Formula	Symmetry	Case	Method	Remark	Result
NaAuPbTe2	P-1, no. 2	neutral Te vacancy, 30-atom host supercell, chemical potentials taken from the elemental phases	DFT-HSE06	doubtful: it includes the strain energy of another functional's geometry	defect formation energy 1.86 eV
Ba2LaTaO6	C2/m, no. 12	Rb at the Ba position, 8.33% Rb doping	DFT-PBEsol	doubtful: the moment doesn't fit the electron count, so bands are partly filled on this k-mesh	theoretical widest gap in the density of states around E_F 3.660 eV; theoretical energy gap between occupied and unoccupied states 0.000 eV
IrPd3	I4/mmm, no. 139	-	DFT (LDA)	-	mean density of states in a window of roughly ±0.4 eV centred on E_F 1.406 states/eV per atom
ordered HfS1.5Se0.5	Pm, no. 6	sheet, layer count 4	rVV10	doubtful: two programs disagree under rVV10	hole effective mass (harmonic mean over directions) 0.230 m_e
YGa2Sb	P4/mmm, no. 123	As at the Sb position, 1/8 substitution	DFT (LDA)	doubtful: it includes the strain energy of another functional's geometry	energy of substitution -0.20 eV
ordered CdSe0.25S0.5Te0.25	Cm, no. 8	-	PET-OMAD-S+D3(BJ) (machine-learned potential)	-	transverse wave speed c_T in a polycrystalline solid 1.592 km s⁻¹; Debye temperature from elastic constants 178.7 K
P-Ti3AlC	-	Ta at the Ti position, 1/24 substitution	DFT-HSE06	-	energy of substitution 0.72 eV
BeZnS2	Pmn2_1, no. 31	-	DFT-r2SCAN	-	ΔH_f -1.10 eV/atom
NiAu3	P4/mmm, no. 123	Ag at the Au position (next to 12 Au), 1/24 substitution	r²SCAN+SOC	doubtful: it includes the strain energy of another functional's geometry	energy of substitution -0.20 eV
Co4Ga3Ge	P4/mmm, no. 123	-	DFT-r2SCAN	-	mean density of states in a window of roughly ±0.4 eV centred on E_F 0.434 states/eV per atom; largest local spin magnetic moment μ_spin 0.775 Bohr magnetons
caesium bromide	-	(10-10) film, thickness ≈ 13 Å, K substituted for the outermost Cs	HSEsol	-	theoretical direct band gap 5.038 eV
TiPdGe	F-43m, no. 216	neutral Ti antisite on the Ge site, 24-site supercell	DFT-r2SCAN	-	avg. 1NN radial relaxation around the defect (+ outward, − inward) -0.073 Å; maximum atomic displacement in the host lattice 0.073 Å
Hf2ZnC	P2_1/m, no. 11	neutral Zn vacancy, 32-site supercell	DFT-r2SCAN	-	mean density of states in a window of roughly ±0.4 eV centred on E_F 0.405 states/eV per atom
Cd6SSe2Te3	Cm, no. 8	Mg at the Cd position (site 5 of 6), 1/18 substitution	PET-MAD-S 1.6 (machine-learned potential)	-	energy of substitution -1.42 eV
Ba3Sr3As4P2	P-62m, no. 189	neutral interstitial Cu atom, 36-site supercell	r²SCAN+D4+SOC	-	theoretical widest gap in the density of states around E_F 0.355 eV; theoretical energy gap between occupied and unoccupied states 0.000 eV
PtNiCu6	C2/m, no. 12	neutral Pt antisite on the Cu site (next to 8 Cu, 3 Ni and 1 Pt), 32-site supercell	HISS	-	mean density of states in a window of roughly ±0.4 eV centred on E_F 0.256 states/eV per atom
B5N2PAs2	Cm	neutral N vacancy (site 1 of 2), 30-atom cell	DFT-PBEsol	-	total spin magnetic moment of the cell 1 Bohr magnetons; largest local spin magnetic moment μ_spin 0.104 Bohr magnetons
cadmium diarsenide(001) surface	P4_12_12, no. 92	film thickness 15.4 Å	DFT (LDA)	doubtful: it includes the strain energy of another functional's geometry	surface energy 0.40 J/m2
open-framework elemental silicon (Si24)	-	Se on a lattice site (site 1 of 3), 1/36 substitution	revTPSS	doubtful	total spin magnetic moment of the cell 0.261 Bohr magnetons; largest local spin magnetic moment μ_spin 0.020 Bohr magnetons
VSn3S6Se2	P2/m, no. 10	Pb at the Sn position (site 2 of 3), 1/6 substitution	HSE06+D3(BJ)	-	mean density of states in a window of roughly ±0.4 eV centred on E_F 0.161 states/eV per atom; DOS spin polarization near E_F 19.76 %; total spin magnetic moment of the cell 2.181 Bohr magnetons; largest local spin magnetic moment μ_spin 1.176 Bohr magnetons
BiSbSTe2	Cm, no. 8	-	PET-OMat-S+D3(BJ) (machine-learned potential)	-	ΔH_f -0.22 eV/atom
Mo5S3Se7	Cm	sheet, 1 layer	HSE06+D3(BJ)	doubtful	electron affinity (EA) 3.97 eV
dicalcium cuprate(100) surface	Immm, no. 71	film thickness 9.7 Å	DFT-PBEsol	-	surface energy 1.48 J/m2
ordered HgS0.4Te0.6	I-4m2, no. 119	-	Stillinger-Weber (force field)	without LO-TO splitting	ω_max(Γ) 329 1/cm